First-principles data

Task: estimate the r2SCAN meta-GGA result for a (110)-oriented slab of InSb (about 9 Å thick).
Answer: calculated E_gap 0.97 eV

Q: What does PBEsol+D3(BJ) give for PbHgSeTe [P6_3mc, #186]?
A: The calculated E_gap is 0.59 eV.